Calculated properties

r2SCAN+rVV10//rev-vdW-DF2 predicts that the dissociation of adsorbed CH3CH2OH into CH2CH2OH* and H* on Ru(0001) bearing 1.3 2,3-dimethyl-1,3-butadiene per nm² (1.59 nm² cell, dmbd: 2,3-dimethylbutadiene) (remark: the same calculation in rev-vdW-DF2 missed its lab check on clean surfaces' barriers; any barrier to entering the layer is left out) has a TS energy vs. gas-phase reactant of -0.24 eV.